According to r²SCAN shifted to the HSE06 gap, Na2MnSc2S6 [C2/m] has a long-wavelength refractive index of 2.75, a high-frequency dielectric constant of 7.54, a refractive index n (λ = 589 nm) of 3.10, a double refraction at long wavelengths of 0.441, a Δn(589 nm) of 0.717 and a direct absorption onset at α = 1 μm⁻¹ of 1.31 eV.

At the r²SCAN shifted to the HSE06 gap level, Ba2NbO3N [Cmcm] shows a long-wavelength refractive index of 2.39, a high-frequency dielectric constant of 5.71, a refractive index n (λ = 589 nm) of 2.40, a double refraction at long wavelengths of 0.351, a Δn(589 nm) of 0.216 and a direct absorption onset at α = 1 μm⁻¹ of 1.51 eV.

According to r²SCAN+U shifted to the HSE06 gap, LaVF6 (lanthanum vanadium fluoride) [Fm-3m] has a long-wavelength refractive index of 1.42, a high-frequency dielectric constant of 2.02, a refractive index n (λ = 589 nm) of 1.43, an Abbe number V_d of 62, a direct absorption onset at α = 1 μm⁻¹ of 3.76 eV and a theoretical offset of the absorption onset above the band gap of 0.20 eV.

According to r²SCAN+rVV10 shifted to the HSE06 gap, KCuCl2 (potassium copper chloride) [R-3m] has a long-wavelength refractive index of 1.53, a high-frequency dielectric constant of 2.35, a refractive index n (λ = 589 nm) of 1.55, a double refraction at long wavelengths of 0.088, a Δn(589 nm) of 0.090 and an Abbe number V_d of 38.

At the r²SCAN+rVV10 shifted to the HSE06 gap level, RbLa2Br6 [C2/m] shows a long-wavelength refractive index of 2.69, a high-frequency dielectric constant of 7.22, a refractive index n (λ = 589 nm) of 1.98, a double refraction at long wavelengths of 1.665, a Δn(589 nm) of 0.149 and a direct absorption onset at α = 1 μm⁻¹ of 0.91 eV.

At the r²SCAN+U shifted to the HSE06 gap level, calcite-type FeBO3 [R-3c] shows a long-wavelength refractive index of 2.04, a high-frequency dielectric constant of 4.18, a refractive index n (λ = 589 nm) of 2.13, a double refraction at long wavelengths of 0.071, a Δn(589 nm) of 0.073 and an Abbe number V_d of 16. Experimentally, it has a refractive index of 2.1 (calcite type, single crystal, at 525 nm).

According to r²SCAN+rVV10 shifted to the HSE06 gap, NbOI2Br [C2] has a long-wavelength refractive index of 2.60, a high-frequency dielectric constant of 6.75, a refractive index n (λ = 589 nm) of 3.32, a double refraction at long wavelengths of 0.301, a Δn(589 nm) of 0.782 and a direct absorption onset at α = 1 μm⁻¹ of 1.95 eV.

At the r²SCAN shifted to the HSE06 gap level, LaTiSbO6 [Pna21] shows a long-wavelength refractive index of 2.08, a high-frequency dielectric constant of 4.33, a refractive index n (λ = 589 nm) of 2.13, a double refraction at long wavelengths of 0.079, a Δn(589 nm) of 0.091 and an Abbe number V_d of 28.